With GGA-PBEsol, we obtain for wurtzite ZnO doped with Mg (50% of all cation sites), with the dopants restricted to alternating c-planes (Zn24Mg24O48 cell at zero stress, uniform ferroelectric switching through the h-BN-like structure) a half the switched polarization along c of 79.3 μC/cm2.